{"formula": "SiHCl₃ on Ge(100)-(2×1) bearing an OH–H pair on every dimer in the same-side (non-alternating) arrangement along the row", "case": "coverage 0.78 per nm², reacted: split into SiOHCl3 (with OH from the surface, unbound) and H (on Ge), 1 Si-H bond opened", "xc": "r2SCAN+rVV10", "remark": "not checked against measurements; other products may be lower", "reactive chemisorption energy, gas-phase reference (negative = exothermic) [eV]": -1.62}